First-principles data

r2SCAN predicts that HgGaAlSiAs4 (space group I-4) has a Debye sound velocity of 3.00 km/s, a maximum speed of sound in any direction of 5.07 km/s, a slowest speed of sound in any crystal direction of 2.21 km/s, an acoustic impedance Z (polycrystal) of 26.5 MRayl and a minimum lattice thermal conductivity at 300 K (Cahill model) of 0.65 W/(m K).

r2SCANh predicts that SrMg3SnN4 (space group P42/m) has a heat of formation of -0.8 eV per atom.

r2SCAN predicts that LiCuSb (space group P3m1) (spin polarization neglected) has a heat of formation of -0.3 eV per atom.

Boltzmann equation in the hybrid HSE06 predicts that SiTe2 (silicon ditelluride) (space group I-42d) (temperature: 300) has a HSE06-BTE ⟨κ_l⟩ at 300 K of 3.00 W/(m K), a lattice thermal conductivity along the least conductive direction at 300 K (BTE, HSE06) of 2.85 W/(m K), a HSE06 Boltzmann-transport lattice thermal conductivity anisotropy (highest/lowest direction) at 300 K of 1.16, a mean relative phonon linewidth at 300 K (BTE, HSE06) of 0.77 % and a ratio of coherences' conductivity κ_C to total lattice thermal conductivity at 300 K (Boltzmann equation, HSE06) of 1.66 %.

r2SCAN+U gives MgNi2O4 (space group P4122) a bulk modulus K of 181 GPa.

r2SCAN predicts that a (010)-oriented surface of TlAgSc2Te4 (space group Cmcm) has a surface energy γ of 0.2 J m-2.

r2SCAN gives Ag2CdSnTe4 (space group I-4) a cell volume per atom of 34 Å^3/atom.

a model fitted to full electron-phonon transport (PBEsol, on bands fitted to HSE06's, with spin-orbit coupling) predicts that Th3P4-type Th3As4 (carriers: electrons) has an n-type PF_max of 26 μW/(cm K²).